Calculated properties

1. Si: silicon with 2 Al and 1 P added, and 4 Si removed, in charge state −2, structure 7facc6: PBEsol energy relative to the initial configuration 0.62 eV